Simulation summary

- clean Co(0001), ordered monolayer of the phosphonic acid C10H6F17O3P (R-PO(OH)2 → RPO3H* + ½ H2, R = 1H,1H,2H,2H-perfluorodecyl), 3.17 molecules per nm², 1 per cell: optB88-vdW on rev-vdW-DF2 geometries (remark: this kind of calculation missed its lab check; such changes were mostly too negative; noisy by about 0.05 eV) ΔWF upon coating 0.05 eV
- cubic Zn4SeS3 [P-43m], substitutional carbon impurity at the sulfur site, an ordered alloy: G0W0@r²SCAN + r²SCAN relaxation energies (remark: the host's gap may be too narrow; not converged with the cell's size; not checked against measurements) trap level Et − Ev (−/2−) 2.02 eV
- reactant complex of the gas-phase protolysis TaH2Cp2(OH) + H2O → TaHCp2(OH)2 + H2, singlet: ωB97X-D3(BJ) H–H distance (bond formed in the reaction) 3.99 angstrom, H–H Mayer bond order (bond formed in the reaction) 0.00
- α-quartz GeO2, substitutional boron impurity at the germanium site, charge -1, C2 symmetry, local vibrational mode: the 2nd highest of 4, in a phonon gap: r2SCAN (remark: its lab check passed, but had no case like this) harmonic wavenumber 785 cm-1, mode wavenumber in the harmonic approximation (defect B as B-10 rather than B-11) 799 cm-1
- amorphous In-Ga-Zn-O (In:Ga:Zn = 3:2:1), O atom (neighbours Ga at 1.83 Å (which has 3 O), Ga at 1.88 Å (4 O), Zn at 2.01 Å (4 O); 1.74 Å from the defect) at an O vacancy (charge 0; the missing O was bonded to 1 In, 1 Ga and 1 Zn; nearest metals Zn at 2.1 Å, In at 2.3 Å, Ga at 2.5 Å, Ga at 2.6 Å and Zn at 3.2 Å), 1 eV broadening, energy scale calibrated to ZnO's measured peak: r²SCAN with a full core hole (remark: not checked against measurements; a learned potential made the glass) O K-edge absorption cross section at the 1st of 4 peaks 0.82 Mb, X-ray absorption cross-section σ at the 2nd of 4 O K-edge peaks 1.02 Mb, O K-edge absorption cross section at the 3rd of 4 peaks 0.59 Mb, O K-edge XAS peak cross-section (peak 4 of 4) 0.51 Mb
- hydroxylated (-111) surface of monoclinic HfO2 with 2.3 terminal OH/nm² and 2.3 bridging OH/nm², band of the Ti-Cl stretch of Cl bonded to Ti (mixed with the antisymmetric Hf-O stretch of O bonded to three Hf and Ti; antisymmetric Hf-O stretch of OH bonded to two Hf; one mode per cell) at the reacting site after the step O-H* + TiCl4 → O-TiCl3* + HCl, 1.3 nm² cell: r²SCAN+rVV10 (remark: not checked against measurements; the product may have lower forms; less sure, as it couples to atoms that were held) integrated IR absorption intensity per cell, polarised along the surface normal 36 km/mol
- clean Si0.5Ge0.5(100)-p(2×2) with buckled dimers, surface Si atom (bonded to Si and 2 Ge, and to F of the adsorbate; 0.5 Å below the adsorbate-free surface's top heavy atom; one of 2 alike) beside reacted WF6 (split into F5W (on Ge and Si) and F (on Si)), coverage 0.82 per nm²: r²SCAN on r²SCAN+rVV10 geometries (remark: one random arrangement of the alloy; other products may be lower) Si Bader charge (ground state) 0.96 e, range of initial-state Si 2p3/2 core-level shifts among like atoms (max − min) 0.20 eV
- (10-10) surface of β-Si3N4 terminated by NH2 (4.5 nm⁻²) and NH (4.5 nm⁻²), etch step (*N)SiF3 + HF(g) + NH3(g) → *NH + NH3(g) + SiF4(g) (HF breaking the last Si-N back bond, with NH3 as the proton's relay; once the site has reacted with 2 HF; the site also has a dative bond to *NH2), 1.32 nm² cell: transition-state theory on HSE06-D3(BJ)//r²SCAN+rVV10 (remark: r2SCAN+rVV10 missed its lab check on barriers; the products lie above the transition state) log10(k/s⁻¹) for barrier crossing from the adsorbed state at 25 °C -6.3, log10(k/s⁻¹) for barrier crossing from the adsorbed state at 250 °C 1.5, log10(k/s⁻¹) for barrier crossing from the adsorbed state at 600 °C 5.6
- adsorbed Si3H8 → adsorbed SiH3SiHSiH3 + adsorbed H on Co/Si-terminated CoSi(100) bearing 0.6 iPr-dad ligands per nm², 1.56 nm² cell, iPr-dad: 1,4-diisopropyl-1,4-diazabutadiene: rev-vdW-DF2 d(Si–H) at the transition state for the bond being cleaved 2.78 angstrom, magnitude of the TS imaginary frequency with the slab atoms held fixed 483 cm-1, net Bader charge of the adsorbate at the transition state -0.24 e, change in forward activation energy on including zero-point energy -0.07 eV
- low-density a-InGaZnO4 (ρ = 4.75 g/cm³), O atom (of those within 4 Å) whose 1s level changes most at an O vacancy holding two H (charge 0): r2SCAN (remark: such values missed their lab check; a learned potential made the glass; some sites include a lasting rearrangement of the glass) mean absolute ¹⁷O NQCC (C_Q) of 10 oxygen sites 4.24 MHz, smallest absolute ¹⁷O quadrupole coupling constant C_Q among 10 sites 2.28 MHz, maximum absolute nuclear quadrupole coupling constant C_Q of oxygen-17 among 10 sites 5.42 MHz, 1σ scatter of absolute ¹⁷O C_Q values over 10 sites 1.14 MHz
- C [Fd-3m], Al on C's site next to Sn on C's site, charge +1, atom: C with 3 C at 1.50 to 1.61 Å, 1 Al at 1.80 Å and 1 Sn at 2.37 Å, 1.8 Å from the defect: HSE06 ΔSCF on r²SCAN geometries (remark: such values missed their lab check; one k-point can split like atoms by about 0.3 eV) C 1s binding energy shift with respect to the pristine bulk -0.35 eV
- 4H-SiC, boron-magnesium pair (B_C–Mg_Si), on the hexagonal site of Si and the quasi-cubic site of C, net spin 1 μB at charge 0 and 0 μB at charge -1: DD-r²SCAN (remark: one charge is never the lowest (negative U); such values missed their lab check) ΔE_rel at q = 0, initial geometry q = -1 0.31 eV, electron–phonon coupling strength (Huang–Rhys factor) in charge state 0, from the geometry of charge state -1 4.6, effective mode energy in charge state 0, one-dimensional 0/-1 configuration coordinate 56 meV, ΔE_rel at q = -1, initial geometry q = 0 0.39 eV, electron–phonon coupling strength (Huang–Rhys factor) in charge state -1, from the geometry of charge state 0 5.4, effective mode energy in charge state -1, one-dimensional 0/-1 configuration coordinate 64 meV
- rock salt AlN with Li on 2.08% of the cation sites and Ti on 4.17% of the cation sites, stress-free, one quasi-random Al45Ti2LiN48 cell: PBEsol (remark: not checked against measurements) a lattice parameter 4.058 angstrom
- MeCp-precovered Rh(111) (1.9 ligands/nm²) with adsorbed CH3CH2O, 1.57 nm² cell: r²SCAN+rVV10//rev-vdW-DF2 (remark: the same calculation in rev-vdW-DF2 missed its lab check on clean surfaces; the slab's lower magnetic state isn't used; the clean surface's cell may differ in width) change in E_ads with respect to the pristine surface (positive = less strongly bound) 0.19 eV
- thermal atomic layer deposition of Ti5Si3 from Ti(CH3CH(CH3)O)4, SiH4 and H2 (pulsed in that order) on Ti5Si3(0001) terminated by both Si and Ti, doses: 10 Pa for 2 s then 100 Pa for 10 s then 100 Pa for 10 s, with 5 s purges: a mean-field microkinetic model on rev-vdW-DF2 (worse than guessing on published processes) (remark: this model missed its lab check; the model has no sink for the precursor's carbon, so any that stays limits growth; no growth of Ti5Si3; that may be false, as this functional puts deposition too far uphill) net Si gain per ALD cycle at a substrate temperature of 200 °C 0.00 atoms/nm², net Ti gain per ALD cycle at a substrate temperature of 200 °C 0.00 atoms/nm²
- monoclinic ZrO2 [P21/c], Mg on Zr's site next to Ti on Zr's site, charge -1, spin 1/2, about C1 symmetry, nucleus: Zr with 7 O at 2.03 to 2.26 Å, 2.21 Å from the atom with the most spin: r²SCAN on HSE06 geometries (remark: this charge is never the stable one; the isotropic part is numerically unsure by about 3 MHz; the isotropic part lacks core polarization; in a test radical the isotropic part was over 25% off the all-electron value) a_iso(⁹¹Zr) 10.5 MHz
- hydroxylated rutile SnO2(110) with terminal OH groups at 4.7 per nm² and bridging OH groups at 4.7 per nm², surface O atom (bonded to H and Sn, and to Al of the adsorbate; donating an H bond to O; 0.1 Å above the adsorbate-free surface's top heavy atom) beside the adsorbed product of the step O-H* + AlMe3 → O-AlMe2* + CH4, coverage 0.78 per nm²: r²SCAN+rVV10 (remark: the product may have lower forms) length of the O–H bond 0.98 angstrom, length of the O–Sn bond 2.12 angstrom, length of the O-Al bond to the adsorbed species 1.89 angstrom, H-to-acceptor separation in the H bond donated to oxygen 2.09 angstrom
- first intermediate in the aqueous cleavage of the Si-Ge bond of SiH(OH)2-GeH3 (a cluster model of SiGe) by F⁻ with NH4⁺, 3 further explicit waters, etchant at 1 mol/L, its parts already together, associative path; at this point: adduct: ωB97M-V/SMD//B3LYP-D4 Si-Ge WBO (bond to leaving group) 0.88, IAO net charge q(Si) of the central atom 1.31 e, q_IAO(leaving Ge) 0.11 e, Wiberg bond index (WBI) for the new Si-F bond 0.39
- amorphous Al2O3 with 7.2 OH per nm², surface Al atom (bonded to 4 O, and to N of the adsorbate; 1.7 Å below the adsorbate-free surface's top heavy atom) beside intact adsorbed ZrCp(NMe2)3, coverage 0.45 per nm²: PBEsol ΔSCF on r²SCAN+rVV10 geometries (remark: its lab check passed, but had no case like this; one small patch, and a learned potential made the glass; the surface is metastable, as it has a lower form; its calibration, in a metal, may not carry over; at best metastable, as a reacted form is lower; a bond of the surface opens) BE(Al 2p3/2) relative to E_vac of the surface prior to adsorption (single-line experimental calibration) 79.21 eV
- amorphous-phase LaAlO3, reaction La-O + HCl → La-Cl + H-O of one molecule with one La-O bond, at one 2.5 Å bond picked for a low transition state, with the attacked La bonded to 6 O, and the leaving O to 1 Al and 3 La at angles of 91°, 111° and 141° to the bond: r²SCAN+rVV10 (remark: this method missed its lab check on reaction energies; a learned potential made the glass; other bonds change too; the search is unsure in glasses with a metal; the molecule falls apart with no barrier) reaction energy relative to the gas-phase molecule and the pristine glass (negative = exothermic) -1.11 eV
- F-covered NiAl(110) at a coverage of 17.3 F atoms/nm², starting from the clean surface, removal of one surface atom as NiF2(g), 0.92 nm² cell: RPBE//r²SCAN+rVV10 (remark: not checked against measurements; a rebuilt layer, which a real surface needn't reach; an upper bound) E_rem, lowest value among the sites found, any ligands sourced from the surface 5.82 eV
- reactant complex (RC) of the protolysis RuF5(g) + HBr(g) → RuBrF4(g) + HF(g), quartet: PBE0-D3(BJ)//ωB97X-D3(BJ) (remark: not checked against measurements) enthalpy change from the free reactants at 298 K -74.7 kJ/mol
- bare NiSi(010), in the setting Pnma, whose b is the shortest axis, surface Ni atom (bonded to 4 Si, and to Cl of the adsorbate; 0.2 Å above the adsorbate-free surface's top heavy atom) beside intact adsorbed InCl3, coverage 0.89 per nm²: PBEsol ΔSCF on r²SCAN+rVV10 geometries (remark: its lab check passed, but had no case like this; the thin slab distorts; the surface is metastable, as it has a lower form; partly dissociated, with a bond stretched by over 18%; at best metastable, as a reacted form is lower) ΔBE(Ni 2p3/2) vs. the substrate peak -0.79 eV
- MoCl5 adsorbed on α-cristobalite SiO2(101) with 4.9 F per nm², coverage 0.61 per nm², intact: r²SCAN+rVV10 deformation energy of the substrate 0.02 eV, ΔE_def of the adsorbate 0.09 eV, ΔE_int of the deformed adsorbate and slab -0.62 eV, non-local van der Waals contribution to the adsorption energy -0.37 eV, adsorption ΔZPE 0.02 eV, highest harmonic wavenumber of the adsorbate 465 cm-1